| Crystal | Space group | Case | Method | Remark | Result |
|---|---|---|---|---|---|
| Ge(110) with H termination away from the reaction site | - | reaction GeH3* → GeH* + H2(g) (elimination from an adsorbed fragment; the group's H leaves with one of its own H atoms) at two bonded surface atoms (Ge-GeH3 and Ge-H), 1.36 nm² simulation cell | HSE06-D3(BJ)//r2SCAN+rVV10 | not checked against measurements; the surface rearranged as it relaxed | net reaction energy to the desorbed, separated products 1.55 eV; ΔEr to the adsorbed product state, prior to desorption 1.39 eV; product desorption energy 0.16 eV |
| clean Ru(0001) surface | - | Cl atom (in BCl2; bonded to B, and to Ru of the surface; one of 2 alike) of reacted BCl3 (split into BCl2 (on Ru) and Cl (on Ru)), areal coverage of 0.99 per square nanometer | r2SCAN+rVV10 | other products may be lower | d(Cl–B) 1.88 Å; Cl–Ru bond length to the surface 2.48 Å; height above the topmost non-hydrogen atom of the adsorbate-free surface 2.5 Å |
| the gas-phase dissociative ionization e⁻ + tmeda → (CH3)2NCH2CH2 + NMe2⁺ + 2 e⁻ | - | parent molecule: tetramethylethylenediamine | PBE0-D3(BJ)//ωB97X-D3(BJ) | a ground state's spin is unsure; the ion is taken intact, though it has a lower isomer | thermochemical threshold at 0 K 11.79 eV |
| non-crystalline In–Ga–Zn oxide with [In]:[Ga]:[Zn] = 5:1:3 | - | O atom (neighbours In at 2.11 Å (which has 6 O), In at 2.12 Å (6 O), In at 2.21 Å (6 O)), quenched structure 1, no defects, broadening of 1 eV, energy axis shifted so the ZnO peak matches experiment | r2SCAN with half a core hole | such values missed their lab check; a learned potential made the glass | O K-edge XANES onset energy at σ = 0.25 Mb 530.94 eV; spectral centroid Ec of the oxygen K-edge absorption in the range 528 to 548 eV 538.60 eV; X-ray absorption peak energy Ep (O K edge, 1st of 4 peaks) 532.6 eV; position of the 2nd of 4 oxygen K-edge absorption peaks 539.7 eV; O K-edge absorption peak energy (3rd of 4 peaks) 543.6 eV; O K-edge XANES peak energy (peak 4 of 4) 547.1 eV |
| zinc-blende AlP | F-43m | H on P's site, charge +2, H relaxed off the site, no free-carrier scattering, 1e20 defects/cm³ | HSE06 (partly with r2SCAN force constants) + T-matrix and Boltzmann transport | the same calculation in r2SCAN missed its lab check on dopants that give free carriers; the defect's scattering is probably a little low | κL (300 K, boundary MFP 20 nm) 9.37 W/(m K); κL (300 K, boundary MFP 100 nm) 16.5 W/(m K); κL (300 K, boundary MFP 1000 nm) 26.1 W/(m K) |
| polar orthorhombic (Pca21) ZrO2 with Si on 6.25% of the cation sites | - | clamped to the polar phase's (111) plane at -2% biaxial strain, in its own lowest orientation, one quasi-random Zr30Si2O64 cell | r2SCAN | not checked against measurements; the polar phase is strongly distorted; the best-oriented polar phase is strongly distorted | total energy difference with respect to the Pca2_1 ferroelectric film 0.0 meV per formula unit |
| pair of neutral Mo and W atoms in vacuum | - | lowest state found, E_int/Vnn, with Vnn the nuclear repulsion energy | scalar-relativistic r2SCAN | not checked against measurements | screening function at an interatomic distance of 0.35 Å 0.0813; screening function at an interatomic distance of 0.4 Å 0.0637; screening function at an interatomic distance of 0.45 Å 0.0501; screening function at an interatomic distance of 0.5 Å 0.0391; screening function at an interatomic distance of 0.6 Å 0.0248; screening function at an interatomic distance of 0.7 Å 0.0165 |
| splitting of a free ReI3 molecule into neutral ReI2 and I fragments | - | - | r2SCAN-D4//ωB97X-D3(BJ) | not checked against measurements | bond dissociation energy D_0 2.32 eV |
| CH3CH(CH3)CH3* on Al/Co-terminated CoAl(110) | - | - | optB88-vdW//rev-vdW-DF2 | the same calculation in rev-vdW-DF2 missed its lab check on binding energies | harmonic-oscillator adsorption free energy at 10 Pa, 200 °C 0.57 eV; harmonic-oscillator adsorption free energy at 10 Pa, 300 °C 0.79 eV; harmonic-oscillator adsorption free energy at 10 Pa, 400 °C 1.02 eV |
| PrAlO3 perovskite | - | sp. gr. R-3c, zero applied stress, pseudo-cubic basis with c ≥ b ≥ a | PBEsol on r2SCAN+rVV10 geometries | this method missed its lab check | ε∞ along a 4.68; ε∞ (E ∥ b) 4.69; ε∞ (E ∥ c) 4.69 |
| anatase TiO2:Zr (6 Zr_Ti per 8 f.u.) | - | SQS, no configurational averaging, zero stress, space group: P-1 | DD-PBE0 on r2SCAN+rVV10 geometries | not checked against measurements | computed bandgap energy 4.7 eV |
| alpha-aluminum(III) oxide | R-3c | Pt_{Al} center, in the q = -3 charge state | r2SCAN | such values missed their lab check | oxygen 1s initial-state core-level shift (CLS) in binding energy with respect to the pristine crystal, for the one atom with the lower value among 2 inequivalent types 2.9 Å from the center of the defect -2.10 eV; O 1s BE(defective) − BE(pristine), initial state only, single atom, higher-valued of 2 kinds of site at 2.9 Å from the defect centre -0.97 eV; oxygen 1s initial-state core-level shift (CLS) in binding energy with respect to the pristine crystal, for the one atom with the lower value among 2 inequivalent types 3.0 Å from the center of the defect -2.13 eV; O 1s BE(defective) − BE(pristine), initial state only, single atom, higher-valued of 2 kinds of site at 3.0 Å from the defect centre -0.96 eV; O 1s EB(defective) − EB(pristine) in the initial-state picture for an atom 4.2 Å from the defect centre -1.67 eV |
| tetragonal polymorph of ZrO2 (P42/nmc) with titanium replacing 6.25% of the host cations | - | in-plane cell vectors of the polar phase's (001) plane scaled by -2% biaxial strain, own orientation of lowest energy, one special quasi-random Zr30Ti2O64 cell | r2SCAN+rVV10 | this method missed its lab check | average low-frequency dielectric constant at constant strain 41.4; total (electronic + ionic) out-of-plane dielectric constant at fixed strain, with the fourfold axis normal to the film 18.6; smallest eigenvalue of the static εr tensor at zero strain change 18.6; intermediate principal value of the clamped static dielectric tensor 48.1; maximum principal value of the clamped static dielectric tensor (constant strain) 57.6 |
| N2O adsorbed on bare Pt(111) | - | coverage 0.94 per nm², intact | vdW-DF2 | the same calculation in r2SCAN+rVV10 missed its lab check; at best metastable, as a reacted form is lower in r2SCAN+rVV10 | ΔE_ads (negative means binding) -0.19 eV |
| amorphous InGaZnO4 of low density (5.24 g/cm³) | - | O atom (bonded to 1 In, 1 Ga and 1 Zn; 3.40 Å from the defect) at an O vacancy (charge 0; the missing O was bonded to 2 Ga and 1 Zn; nearest metals Ga at 1.5 Å, Ga at 1.6 Å, Zn at 1.9 Å, Zn at 3.1 Å and Ga at 3.7 Å) | LAK on r2SCAN geometries | such values missed their lab check; a learned potential made the glass | ¹⁷O C_Q 5.03 MHz |
| amorphous Ga-Zn oxide (Ga:Zn = 1:5) | - | Zn atom (bonded to 4 O; to 3 O without the defect; 2.71 Å from the defect) at an O vacancy holding one H (charge -1; as H on metal; the missing O was bonded to 1 Ga and 2 Zn; nearest metals Zn at 1.8 Å, Zn at 2.1 Å, Zn at 2.7 Å, Zn at 2.7 Å and Ga at 2.9 Å) | r2SCAN | such values missed their lab check; a learned potential made the glass; metals trap two of the electrons, and in HSE06 such forms are almost never as stable as charge +1 | electric quadrupole interaction constant C_Q(⁶⁷Zn) 29.7 MHz; EFG asymmetry parameter η 0.65 |
| rutile GeO2 | P42/mnm | Sn on Ge's site, neutral, 1e20 defects/cm³, averaged over directions | PBEsol (partly with r2SCAN force constants) + T-matrix and Boltzmann transport | the same calculation in r2SCAN missed its lab check | drop in κ_lat at T = 300 K 13 %; excess thermal resistivity at 300 K 3.4 m K/kW |
| SiO2 on Si0.75Ge0.25(001) biaxially strained to the Si lattice constant | - | O atom (bonded to 2 Si at 1.57 to 1.74 Å with an angle of 152°; 3.2 Å from the defect's centre; 2.2 Å into the amorphous SiO2 from the interface) at interstitial H (charge -1; 4.3 Å into the amorphous SiO2 from the interface) in a stack | HSE06 | one small model of the interface; the alloy is an ordered stand-in | ground-state intrinsic atomic orbital (IAO) charge on the oxygen atom -0.92 e |
| bare AlN(10-10) | - | surface N atom (bonded to 3 Al, and to Ga of the adsorbate; 0.1 Å above the adsorbate-free surface's top heavy atom) beside intact adsorbed GaMe3, coverage 1.08 per nm² | HSE06 ΔSCF on r2SCAN+rVV10 geometries | its lab check passed, but had no case like this; partly dissociated, with a bond stretched by over 18%; at best metastable, as a reacted form is lower | N 1s core-electron binding energy (CEBE) from the adsorbate-free substrate's vacuum level on a scale anchored to one measured line 401.59 eV; N 1s relative binding energy (substrate line set to zero) 0.47 eV |
| MoO3* dissociation to MoO2* + O* at the (110) surface of molybdenum | - | - | RPBE//rev-vdW-DF2 | this method puts whole depositions too far uphill | energy of reaction with all species adsorbed separately -0.70 eV |
| the reaction CO* → C* + O* on Si-terminated CoSi2(111) precovered with 16.1 Si per nm² | - | 1.12 nm² cell | r2SCAN+rVV10//rev-vdW-DF2 | the same calculation in rev-vdW-DF2 missed its lab check on clean surfaces' barriers | ETS − EIS, with the adsorbed reactant as initial state 1.65 eV; transition-state level on the energy profile, with the gas-phase reactant as zero 1.33 eV; ΔEa,app (covered − clean), with gas-phase reference states 0.80 eV |
| 4H-SiC(0001), with one OH on each top Si atom | - | tricarbonyl(trimethylenemethane)ruthenium adsorbed, 0.98 nm² cell | r2SCAN+rVV10 | not checked against measurements; on the hexagonally stacked one of this polytype's two terraces | E_ads of the molecule (negative = bound) -0.50 eV |
| decomposition CH3N* → CH3* + N* over Si-terminated IrSi(011), indexed with b < a < c | - | - | r2SCAN+rVV10//rev-vdW-DF2 | the same calculation in rev-vdW-DF2 missed its lab check | ETS − EIS, with the adsorbed reactant as initial state 2.21 eV |
| gas-phase reaction SnH3(OMe) → SnH2 + MeOH | - | - | transition-state theory on r2SCAN-D4//PBE0-D3(BJ) | not checked against measurements | log10 of the first-order rate coefficient at the high-pressure limit, in s⁻¹, at 200 °C -6.0; log10 of the first-order rate coefficient at the high-pressure limit, in s⁻¹, at 300 °C -2.6; log10 of the first-order rate coefficient at the high-pressure limit, in s⁻¹, at 400 °C -0.2 |